First-principles data

compound  symmetry  theory  remark  bulk modulus K [GPa]
VAu$_{3}$  P4/nmm  PBEsol  -  178
In$_{3}$PSb$_{2}$  Cm  MACE-MPA-0 (machine-learned potential)  -  45
Sc$_{5}$AsSe$_{5}$  C2/m  MACE-MPA-0 (machine-learned potential)  -  62
ZnSnO$_{3}$  Pnc2  PBEsol  -  173
ordered AlP$_{0.75}$As$_{0.25}$  P3m1  PET-OMat-S+D3(BJ) (machine-learned potential)  -  85
CuInSnTeSe$_{3}$  P1  PET-MAD-S 1.6+D3(BJ) (machine-learned potential)  -  35
CoCu2  I4/mmm  EAM (force field)  -  129
Ta3Nb5  P4/mmm  MACE-MPA-0 (machine-learned potential)  -  170
PbGa$_{2}$O$_{4}$  Fd-3m  MACE-MPA-0+D3(BJ) (machine-learned potential)  -  117
TiRhP  P-62m  PBEsol  -  225
Mg$_{6}$IrZn  I4/mmm  HSE12s  -  57
MnCr$_{2}$O$_{8}$  P-3  rVV10  -  29
ordered Al$_{0.75}$In$_{0.25}$N  Pm-3m  HSE06  -  252
Ni$_{3}$Pd$_{3}$InSn  Pm  MACE-MPA-0 (machine-learned potential)  -  137
Ta3TiV6Cu2  R3m  PET-OMAD-S (machine-learned potential)  -  172
Pt$_{3}$S$_{2}$Se$_{2}$Te$_{2}$  C2/m  PET-MAD-S 1.6 (machine-learned potential)  doubtful: it relaxed to a cell whose proportions differ from the given one's by over 8%  30
Ba$_{2}$LuScAu$_{2}$Te$_{6}$  C2/m  PBEsol  -  43
MoPtNi2  I-4m2  SevenNet-0 (machine-learned potential)  doubtful: it relaxed to a cell whose proportions differ from the given one's by over 8%  212
Nb$_{5}$CrRuPd  Pmm2  PET-OMat-S (machine-learned potential)  -  195
TiMnFeCo  F-43m  PBEsol  -  210
Li$_{2}$BaCaP$_{2}$  C2/m  SevenNet-0 (machine-learned potential)  -  48
ordered Cs$_{0.5}$Rb$_{0.5}$S  Imm2  r2SCAN  -  14
FrLiZnSe$_{2}$  I-4m2  PET-MAD-S 1.6 (machine-learned potential)  -  26
Ta$_{3}$C$_{2}$  R-3c  PET-OMat-S (machine-learned potential)  -  274